{"compound": "5-layer-thick WS₂ film stacked AbA-BaB-AcA-CbC-BcB", "system": "site letters run upward through the stack, cations lowercase and anions uppercase", "method": "r²SCAN+rVV10", "a (fixed at the monolayer value) [angstrom]": 3.173}
{"compound": "5-layer MoS₂ van der Waals homostructure with an AbA/BcB/CaC/AbA/BcB stacking pattern", "system": "site letters run upward through the stack, cations lowercase and anions uppercase", "method": "rev-vdW-DF2", "remark": "not checked against measurements", "a (fixed at the monolayer value) [angstrom]": 3.163, "interlayer adhesion energy per interface [meV Å⁻²]": 22.66, "electrostatic potential of the top vacuum region relative to the bottom one [mV]": -252.1, "2D polarization P_z (+z upward, normal to the layers) [pC/m]": -2.232}
{"compound": "a 3-layer stack of WSe2 in AbA BaB AbA stacking", "system": "sites lettered from the bottom, anions in capitals", "method": "DFT-LDA", "remark": "not checked against measurements", "a (fixed at the monolayer value) [angstrom]": 3.252, "electrostatic potential of the top vacuum region relative to the bottom one [mV]": 0.0, "2D polarization P_z (+z upward, normal to the layers) [pC/m]": 0.000}
{"compound": "5-layer stack of BN in Ab Bc Cb Ba Ab stacking", "system": "site letters run upward through the stack, cations lowercase and anions uppercase", "method": "optB86b-vdW", "remark": "not checked against measurements", "a (fixed at the monolayer value) [angstrom]": 2.510, "interlayer adhesion energy per interface [meV Å⁻²]": 25.43, "electrostatic potential of the top vacuum region relative to the bottom one [mV]": 291.0, "2D polarization P_z (+z upward, normal to the layers) [pC/m]": 2.577}